Calculated properties

We ran hybrid DFT (HSE06) on the Mg_In–Ti_In center in bixbyite indium sesquioxide (charge +1, spin 1/2, on the In site with 6 O at a mean 2.18 Å and the In site with 6 O at a mean 2.19 Å, about C1 symmetry, nucleus: In with 6 O at 2.15 to 2.32 Å, 3.65 Å from the atom with the most spin) (remark: a lower, rearranged state exists; the isotropic part lacks core polarization) and found that its A(¹¹⁵In) principal value (smallest in magnitude) is -20.3 MHz, its intermediate-magnitude principal value of the ¹¹⁵In hyperfine tensor is -20.5 MHz and its largest-magnitude principal component of the indium-115 hyperfine interaction is -22.8 MHz.